Computed values

* 2L CdBr2 with antiparallel AbC-AcB stacking order, atomic planes listed from the bottom, A/B/C for anions and a/b/c for cations: DFT-LDA (remark: not checked against measurements) valence band maximum relative to the vacuum above -7.200 eV, conduction band minimum relative to the vacuum above -4.213 eV
* hydroxyl-covered (0001) face of alpha-Al2O3 bearing 15.3 bridged OH groups per square nanometre, C atom (in a molecule with no bond to the surface; bonded to 3 H and N; one of 4 alike) of intact adsorbed Mo(NtBu)2(NMe2)2, 0.73 nm⁻² coverage: HSE06 ΔSCF on r2SCAN+rVV10 geometries (remark: its lab check passed, but had no case like this) core-level C 1s binding energy (from the vacuum level of the adsorbate-free surface, calibrated to one measured line) 289.91 eV
* the reaction H2* + I* → HI* + H* on Si-terminated ZrSi2(021) (axes c < a < b): harmonic transition-state theory on r2SCAN+rVV10//rev-vdW-DF2 (remark: the same calculation in rev-vdW-DF2 missed its lab check on barriers) log10 of the forward rate constant in s⁻¹ (200 °C, per site at unit coverages) -2.1, log10 of the forward rate constant in s⁻¹ (300 °C, per site at unit coverages) 0.5, log10 of the forward rate constant in s⁻¹ (400 °C, per site at unit coverages) 2.3, log10 of the backward rate constant in s⁻¹ (300 °C, per site at unit coverages) 9.0
* amorphous-phase Zr2Al2O7, reaction Zr-O + H2 → Zr-H + H-O of one molecule with one Zr-O bond, one typical site with d(Zr–O) = 2.17 Å, CN(attacked Zr) = 7 O, CN(leaving O) = 1 Al + 2 Zr, angles at O = 97° and 107° to this bond: r2SCAN+rVV10 (remark: a learned potential made the glass; other bonds change too; the attacked bond doesn't fully break) zero-point correction to the reaction energy (from the free gas and the empty glass) 0.24 eV
* As_2O≡Ga• defect near the interface of Al2O3 on cation-ended In0.5Ga0.5As(001), 0.5 Å into the In0.5Ga0.5As from interface 1, the upper cation-terminated (001) face of In0.5Ga0.5As against Al2O3, total charge 0, reaction: among the atoms of Ga• + HCl, a step that breaks As-In, In-O, O-Al and Cl-H and forms In-O, In-Cl, Ga-H and Al-O: HISS (remark: one path at one site in one model; the reactants have a lower arrangement; not checked against measurements) energy of the initial state relative to the neutral dangling bond alone and HCl in the gas 0.18 eV
* HCO* → CO* + H* on the Al-terminated Ni2Al3(10-11) surface: rev-vdW-DF2 (remark: a much lower path may exist) C-H distance in the transition state (breaking bond) 1.59 Å, magnitude of the transition state's imaginary frequency (rigid slab) 256 cm-1, net Bader charge on the adsorbate in the transition state -0.98 e, zero-point correction to the forward barrier -0.16 eV
* amorphous indium-zinc oxide (1:5 In:Zn), Zn atom (neighbours O at 1.96, 2.00 and 2.04 Å; H at 1.59 Å; nearest metal Zn at 2.72 Å; 1.59 Å from the defect) at an O vacancy with one H 3.5 Å away (charge -1; as H on metal; the missing O was bonded to 1 In and 3 Zn; the metals nearest to the vacant site are In at 1.6 Å, Zn at 1.9 Å, Zn at 2.6 Å, Zn at 2.6 Å and Zn at 3.0 Å): r2SCAN meta-GGA (remark: not checked against measurements; a learned potential made the glass; metals trap two of the electrons, and in HSE06 such forms are almost never as stable as charge +1; includes a lasting rearrangement of the glass; without the cell's charged background, about 0.2 eV higher per unit of positive charge; with the core hole its sign may differ) initial-state Zn 1s binding-energy shift (relative to its element's mean in the defect-free film) 0.46 eV, initial-state Zn 1s binding-energy shift (relative to the same atom without the defect) 0.40 eV
* chlorinated rutile TiO2(110), with 2.6 terminal Cl and 2.6 bridging Cl per nm², S atom (bonded to H and C, and to Ti of the surface; donating an H bond to O) of intact adsorbed EtSH, coverage 0.87 per nm²: PBEsol ΔSCF on r2SCAN+rVV10 geometries (remark: its lab check passed, but had no case like this) core-level S 2p3/2 binding energy (from the vacuum level of the adsorbate-free surface, calibrated to one measured line) 169.28 eV
* amorphous Ta2O5 surface bearing 4.7 OH per square nanometer, etch step *Ta + *OH + HBr(g) → *Ta-Br + H2O(g) (HBr turning OH into H2O), initial Ta coordination: O at 1.86, O at 1.90, O at 1.93, O at 1.97, O at 2.16, O at 2.17 Å, lateral cell area 1.27 nm²: rev-vdW-DF2//r2SCAN+rVV10 (remark: not checked against measurements; a better way to the gas may need less; one patch of a glass that a learned potential made; the surface is metastable, as it has a lower form) desorption energy of the gaseous product 0.21 eV
* arsenic triselenide (C2/m, no. 12), vanadium replacing As, Wyckoff position 4i, 6-fold coordinated by Se, average bond length 2.68 Å: DD-RSH-CAM (remark: this method missed its lab check on levels) zero phonon line (hole capture at charge -1) 0.57 eV, relaxation energy (hole capture at charge -1) 0.21 eV, mean phonon energy (hole capture at charge -1) 21 meV, lower bound on the Huang Rhys factor (hole capture at charge -1) 10.0, classical barrier to nonradiative capture (hole capture at charge -1) 0.16 eV, emission peak if radiative (hole capture at charge -1) 0.36 eV
* post-reaction complex of the ligand exchange MoF5 + SiH(CH3)3 → MoHF4 + SiF(CH3)3 in the gas phase, calculated as a doublet: ωB97X-D3(BJ) entropy at 298 K and 1 bar relative to the separated reactants -157.4 J/(mol K), total Hirshfeld charge on the first reactant's atoms -0.22 e, net spin population on the first reactant's atoms 1.00
* acetylacetone (enol) adsorbed on Ge(111), with one H on each top Ge atom, molecular adsorption, coverage 0.80 nm⁻²: rev-vdW-DF2//r2SCAN+rVV10 (remark: not checked against measurements) adsorption energy (negative if bound) -0.34 eV
* (101) surface of α-cristobalite SiO2 with 4.9 Q³ silanols/nm², band of the antisymmetric C-H stretch of CH3 bonded to N (the higher in wavenumber of 2 such; 5 modes per cell) at the reacting site after the step O-SiMe3* + Sn(NMe2)4 → O-Sn(NMe2)3* + SiMe3(NMe2) (earlier: SiMe3(NMe2) binds at O-H and loses NMe2 as HNMe2), cell area 1.6 nm²: r2SCAN+rVV10 (remark: not checked against measurements; the product may have lower forms) infrared intensity (per cell, field normal to the surface) 6.0 km/mol
* Al(CH3)ClF adsorbed on the Al/Ru-terminated RuAl(110) surface: RPBE//rev-vdW-DF2 (remark: the same calculation in rev-vdW-DF2 missed its lab check) adsorption energy (negative if bound) -1.00 eV, formation energy (against Al(s), CH4(g), HCl(g), HF(g) and H2(g)) -2.65 eV
* bare Ru(0001) surface, band of the antisymmetric deformation of CH3 bonded to C (4 modes per cell) at the reacting site before the step ZnEt* → Zn* + Et* (earlier: ZnEt2 dissociates at its bond to Et), cell area 1.0 nm²: rev-vdW-DF2 (remark: such values missed their lab check in r2SCAN+rVV10) harmonic wavenumber (intensity-weighted mean) 1424 cm-1
* In2O3 with an amorphous structure, O atom (bonded to 3 In; 2.69 Å from the defect) at interstitial H (charge -1; as H on metal; nearest metals In at 1.9 Å, In at 2.0 Å, In at 2.9 Å, In at 3.3 Å and In at 3.4 Å): HSE06 on r2SCAN geometries (remark: such values missed their lab check; a learned potential made the glass; the structure isn't a minimum in HSE06; usually not the lowest form at this charge) quadrupole coupling C_Q of ¹⁷O 5.73 MHz
* aqueous cleavage of the Si-C bond of SiF3-CH2F (a cluster model of a low-k film, as made or after a plasma) by HF2⁻, associative attack at 1 molar etchant, with 3 more water molecules included explicitly: DLPNO-CCSD(T)/CBS//B3LYP-D4 plus ωB97M-V/SMD solvation (remark: this method missed its lab check; the change with temperature is unreliable) log10 of the Eyring rate per bond in s⁻¹ (80 °C, 1 mol/L of etchant) -2.8
* 8-formula-unit perovskite CaTiO3 cell containing 2 Bi in place of Ca and 1 vacant Ca site, most stable of the arrangements considered, mechanically free, symmetry Pm: r2SCAN+rVV10 (remark: not checked against measurements) largest displacement of O from its ideal site 0.48 Å
* reaction TiCpCl3* → TiCl3* + (Cp)* on Al-terminated γ-TiAl(110) precovered with 5.8 C2H5 per nm², surface cell area 1.37 nm²: RPBE//rev-vdW-DF2 (remark: the surface itself rearranges; the layer rearranges into a higher form than its reference, and a lower one may exist; may include a further rebuilding of the surface; only an estimate, as no saddle converged; it binds differently on the clean surface; the clean surface's value is doubtful) energy of the transition state less that on the clean surface, both relative to the gas 4.38 eV
* amorphous Ga-Zn oxide (Ga:Zn = 1:2), Ga atom (bonded to 4 O; 3.59 Å from the defect) at an O vacancy holding two H (charge 0; as two H on metals; the missing O was bonded to 4 Zn; nearest metals Zn at 1.6 Å, Zn at 1.8 Å, Zn at 2.3 Å, Zn at 2.6 Å and Zn at 3.4 Å): r2SCAN meta-GGA (remark: not checked against measurements; a learned potential made the glass; with the core hole its sign may differ) initial-state Ga 1s binding-energy shift (relative to its element's mean in the defect-free film) -0.06 eV, initial-state Ga 1s binding-energy shift (relative to the same atom without the defect) -0.07 eV
* monoclinic HfO2 (P21/c), Lu on Hf's site next to Sc on Hf's site, charge -1, spin 1/2, about C1 symmetry, nucleus: O with 2 Hf at 2.00 to 2.09 Å and 1 Lu at 2.14 Å, 2.88 Å from the atom with the most spin: HSE06 hybrid DFT (remark: this charge is never the stable one) net p spin on the atom (in its PAW sphere) 0.018 electrons
* interstitial O in amorphous In-Ga-Zn-O with an In:Ga:Zn atomic ratio of 1:1:2, at a site where it rests at charge 0 as a peroxide ion, with O bonded to Zn at 1.97 Å, In at 2.17 Å, and O bonded to Zn at 2.06 Å, Zn at 2.06 Å, Zn at 2.41 Å, Fermi level at the conduction band minimum, against ½O2: HISS (remark: a learned potential made the glass; not checked against measurements, and a related check on crystals missed; a single hole may be bound too weakly; one site in one model) formation energy (charge -1) 0.22 eV
* the reaction Mo(OH)Cl4* → MoOCl4* + H* on Si-terminated Mo5Si3(110): optB88-vdW//rev-vdW-DF2 (remark: this method puts whole depositions too far uphill) reaction energy (each species adsorbed separately) -0.18 eV
* Si vacancy near the interface of nitrided SiO2 on Si(110), in Si, d = 2.7 Å from interface 1, site CN = 4 (Si), EF − EV(Si) = 0, referenced to Si: HSE06 hybrid DFT (remark: one site in one model; the defect moves or rebonds away from this site; includes a wider rearrangement of the stack; its rebonding leaves an atom further out short of a bond; not checked against measurements) formation energy (charge 0) 3.02 eV
* chlorine solute at the Σ11[1-10](113) symmetrical tilt grain boundary in face-centered cubic silver, one solute per 0.70 nm² of boundary area: r2SCAN meta-GGA (remark: not checked against measurements) free-surface segregation energy from a substitutional site in bulk Ag (negative if bound) (solute left where the cleavage finds it) -1.85 eV
* amorphous indium-zinc oxide (1:2 In:Zn), H atom (neighbours Zn at 1.71 Å (which has 3 O), In at 1.96 Å (5 O); nearest O at 2.69 and 2.70 Å) at an O vacancy holding one H (charge -1; as H on metal; the missing O was bonded to 2 In and 2 Zn; nearest metals Zn at 1.9 Å, In at 2.1 Å, In at 2.3 Å, Zn at 2.7 Å and Zn at 3.2 Å): HSE06 on r2SCAN geometries (remark: such values missed their lab check, which had only other elements; a learned potential made the glass; it may ionize in a larger cell; metals trap two of the electrons, and in HSE06 such forms are almost never as stable as charge +1) quadrupole coupling C_Q of ²H 0.069 MHz, field-gradient asymmetry η 0.06
* amorphous In2O3 capped with amorphous HfO2, added N atom (bonded to 2 In at 2.08 to 2.11 Å and 2 Hf at 2.12 to 2.20 Å; 0.3 Å into the amorphous In2O3 from the interface) at an O vacancy with 2 N in place of 2 O beside it (charge +2; 0.6 Å into the amorphous In2O3 from the interface) in a stack: PBEsol ΔSCF on HSE06 geometries (remark: atoms' shifts narrowly missed their lab check; one small model of the interface; includes a wider rearrangement of the stack) core-level N 1s binding energy (from the valence band maximum of amorphous In2O3, calibrated to one measured line) 394.76 eV
* Ni atom inserted into amorphous Y2Si2O7, defect charge 0, energetically preferred site of each cell, arithmetic mean over cells: HSE06 on r2SCAN geometries (remark: not checked against measurements; a learned potential made the glass; the glass settled further in some cells) solution energy (against a free Ni atom) -1.63 eV
* N on O's site in amorphous Ga-Zn oxide (Ga:Zn = 2:1), at an O site originally bonded to Ga at 1.80 Å, Ga at 1.84 Å, Zn at 2.13 Å: HSE06 (relaxed in HSE06) (remark: a learned potential made the glass; not checked against measurements, and a related check on crystals missed; the RPA puts such levels lower in energy; one site in one model) transition level below conduction band (+1/-1) 1.37 eV
* amorphous indium-gallium oxide (1:2 In:Ga), O atom (bonded to 1 In and 2 Ga; 3.78 Å from the defect) at interstitial H (charge +1; as a hydroxyl; nearest metals Ga at 2.4 Å, Ga at 2.4 Å, Ga at 3.0 Å, Ga at 3.1 Å and In at 3.4 Å): r2SCAN meta-GGA (remark: such values missed their lab check; a learned potential made the glass) quadrupole coupling C_Q of ¹⁷O 6.16 MHz, field-gradient asymmetry η 0.47
* hexagonal gallium nitride, B_Ga-Ca_Ga complex, charge 0, Cs symmetry, local vibrational mode: the 7th highest of 9, in a phonon gap: r2SCAN meta-GGA (remark: its lab check passed, but had no case like this) harmonic wavenumber 453 cm-1, harmonic wavenumber (¹⁰B in place of ¹¹B at the defect's B) 459 cm-1
* second intermediate species formed as HF splits the silicon–oxygen bond of Si(OH)F2-OSiH3 (a cluster mimicking SiO2) in aqueous solution, 2 further explicit waters, etchant at 1 mol/L, associative path; at this point: adduct: B3LYP-D4/C-PCM Si-O distance (bond to the leaving group) 1.854 Å